Calculated properties

W₂RuN in P6̄m2 / hybrid DFT (HSE06) / volume 12.3 Å³ per atom